Computed values

Compound & Symmetry & Case & Theory & Remark & Result \\
\hline
InB$_{3}$N$_{4}$ & P-43m, no. 215 & - & PET-OMat-S (machine-learned potential) & - & bulk modulus B$_{0}$ 254 GPa \\
Lu$_{2}$CN$_{2}$O$_{2}$ & P6$_{3}$/mmc, no. 194 & - & PBEsol & without LO-TO splitting & highest phonon wavenumber at q = 0 (without LO–TO splitting) 2210 cm^-1 \\
Zr$_{4}$Ag$_{4}$Al$_{3}$Ga & Imm2, no. 44 & - & SevenNet-l3i5 (machine-learned potential) & - & polycrystalline shear modulus in the Voigt-Reuss-Hill approximation 42.85 GPa; polycrystalline Young's modulus (Hill) 113.3 GPa; maximum zone-centre vibrational frequency of the computational cell 288.4 cm^-1; Voigt-Reuss-Hill Poisson ratio ν$_{VRH}$ 0.322; longitudinal wave velocity of the polycrystalline aggregate 4.816 km/s; v$_{t}$ (polycrystal) 2.466 km/s \\
ScSbSe & I4/mmm, no. 139 & - & HSE06 & doubtful: the k-mesh, or the interpolation on it, may be too coarse & DOS within ~0.2 eV of E$_{F}$ 0.043 states/eV per atom \\
HfTi$_{2}$S$_{5}$Se & P3m1, no. 156 & - & HSE06+D3(BJ) & doubtful & computed lowest direct band-gap energy E$_{dir}$ 0.503 eV \\
AlIn2Se2P2 & C2/m & - & MACE-MPA-0 (machine-learned potential) & without LO-TO splitting & highest phonon wavenumber at q = 0 (without LO–TO splitting) 278 cm^-1 \\
Cu2GaGe3 & P-4m2 & - & r2SCAN & - & D$_{calc}$ 6.930 g cm⁻³; mean nearest-neighbour (NN) spacing 2.526 Å; unit cell dimension a 4.143 Å; unit cell dimension c 5.789 Å; average distance from the Ge site to its 4 nearest neighbors 2.526 Å \\
SeS & P1, no. 1 & +1.5% biaxial strain in the (010) plane & HSE06+D3 & - & longest S bond length in the first coordination shell 2.214 Å; out-of-plane strain ε$_{⊥}$ for the (010) orientation -1.474 % \\
Hf$_{2}$AlC & R-3m, no. 166 & - & PBEsol & - & cell volume per atom 16 Å³ per atom \\
Ta$_{2}$Si & I4/mcm, no. 140 & +1.2% biaxial strain in the (110) plane & PET-OMAD-S (machine-learned potential) & - & lowest optical phonon frequency at Γ (imaginary shown as negative) 90.55 cm^-1 \\
Mg3ZnY2Si4 & Fmmm & - & HSE12 & - & DOS within ~0.4 eV of E$_{F}$ 0.229 states/eV per atom; polycrystalline shear modulus in the Voigt-Reuss-Hill approximation 46.45 GPa; polycrystalline Young's modulus (Hill) 116.4 GPa; maximum zone-centre vibrational frequency of the computational cell 492.8 cm^-1; Voigt-Reuss-Hill Poisson ratio ν$_{VRH}$ 0.253; longitudinal wave velocity of the polycrystalline aggregate 6.187 km/s \\
LiKAl$_{2}$S$_{4}$ & I-4, no. 82 & - & PET-MAD-S 1.6 (machine-learned potential) & - & lowest optical phonon frequency at Γ (imaginary shown as negative) 98.97 cm^-1 \\
CuNi$_{2}$Co$_{3}$ & P4/mmm, no. 123 & on the lattice of PtNi2Co3 & HSE06 & doubtful: the cell isn't fully relaxed & DOS within ~0.2 eV of E$_{F}$ 0.430 states/eV per atom; spin polarisation of the electronic states near the Fermi level -48.77 %; maximum local spin moment 2.268 μB \\
Li$_{5}$Ag & P-62m, no. 189 & - & r2SCAN & - & cell volume per atom 18 Å³ per atom \\
TiTaNbRu$_{3}$ & P3m1, no. 156 & - & HSE06 & - & cell volume per atom 15 Å³ per atom \\
La2AsTe & P4/mmm & - & AM05 & without LO-TO splitting & highest phonon wavenumber at q = 0 (without LO–TO splitting) 179 cm^-1 \\